First-principles data

Ni(tmeda)(C2H4)Cl adsorbed on Al-terminated Ni2Al3(10-11), tmeda: tetramethylethylenediamine by rev-vdW-DF2 (remark: some starts fell apart, so it may be short-lived) → maximum C-N bond length within the adsorbate 1.50 Å, Ni-Cl bond length of the adsorbed species 2.57 Å